Computed values

Within RPBE + transition-state theory with a kT/h prefactor, a regular Si-O bond near the interface of SiO2 on relaxed Si0.25Ge0.75(001) (0.4 Å into the Si0.25Ge0.75 from interface 1, total charge 0, reaction: Si-O + H2 → Si-H + H-O) (remark: one path at one site in one model; the products have a lower arrangement; not checked against measurements) is found to have a log10(k_rev/s⁻¹) with zero-point energy correction at 125 °C of 5.6 and a log10(k_rev/s⁻¹) with zero-point energy correction at 400 °C of 8.8.
Within HSE06 + transition-state theory with a kT/h prefactor, a dangling bond on an As atom bonded to two Ga and one As, near the interface of Al2O3 deposited on the As-terminated GaAs(001) surface (1.2 Å into the GaAs from interface 1, the upper As-terminated (001) face of GaAs against Al2O3, total charge 0, reaction: among the atoms of As• + HCl, a step that breaks Cl-H and forms As-H) (remark: one path at one site in one model; a more direct path may be much lower; not checked against measurements) is found to have a log10(k_rev/s⁻¹) with zero-point energy correction at 125 °C of -9.8 and a log10(k_rev/s⁻¹) with zero-point energy correction at 400 °C of -0.3.
Within HISS + transition-state theory with a kT/h prefactor, V_O near the GeO2/Ge(001) interface (1.9 Å into the amorphous GeO2 from interface 1, total charge 0, reaction: Ge-Ge + HF → Ge-F + H-Ge) (remark: one path at one site in one model; the products have a lower arrangement; not checked against measurements) is found to have a log10(k_rev/s⁻¹) with zero-point energy correction at 125 °C of -6.5 and a log10(k_rev/s⁻¹) with zero-point energy correction at 400 °C of 1.6.
a Si dangling-bond site (neighbours: two O, one Ge) near the SiO2-on-Ge(001) interface (1.1 Å into the amorphous SiO2 from interface 2, total charge 0, reaction: Si• + NH3 → Si-NH2 + H) was studied in r2SCAN+rVV10 + transition-state theory with a kT/h prefactor (remark: one path at one site in one model; the bonds that change differ from those named; the released atom ends up bonded, not free; the products have a lower arrangement; not checked against measurements), where its log10(k_rev/s⁻¹) with zero-point energy correction at 125 °C equals 9.9 and its log10(k_rev/s⁻¹) with zero-point energy correction at 400 °C equals 11.4.
Within HSE06 + transition-state theory with a kT/h prefactor, a vacant O site near the interface of SiO2 on the (001) surface of Si0.5Ge0.5 strained to Si (5.7 Å into the amorphous SiO2 from interface 1, total charge +1, reaction: Si-H-Si → Si-Si + H on a nearby anion) (remark: one path at one site in one model; the products have a lower arrangement; not checked against measurements) is found to have a log10(k_rev/s⁻¹) with zero-point energy correction at 125 °C of -4.4 and a log10(k_rev/s⁻¹) with zero-point energy correction at 400 °C of 2.9.
a Si dangling bond (backed by two Si and one O) near the interface of HfO2/SiO2 on Si(001) (0.6 Å into the Si from interface 1, the upper (001) face of Si against SiO2, total charge +1, reaction: Si-H → bare Si + H in a nearby bond) was studied in r2SCAN + transition-state theory with a kT/h prefactor (remark: one path at one site in one model; the products have a lower arrangement; the same calculation in HSE06 missed its lab check), where its log10(k_rev/s⁻¹) with zero-point energy correction at 125 °C equals 6.8 and its log10(k_rev/s⁻¹) with zero-point energy correction at 400 °C equals 9.5.
a regular Al-O bond near the interface of Al2O3 on Si(001) (1.8 Å into the amorphous Al2O3 from interface 1, the upper (001) face of Si against Al2O3, total charge 0, reaction: Al-O + H2O → Al-OH + H-O) was studied in RPBE + transition-state theory with a kT/h prefactor (remark: one path at one site in one model; an end point may not be fully relaxed; more than one step, with one saddle converged; not checked against measurements), where its log10(k_rev/s⁻¹) with zero-point energy correction at 125 °C equals 2.6 and its log10(k_rev/s⁻¹) with zero-point energy correction at 400 °C equals 7.0.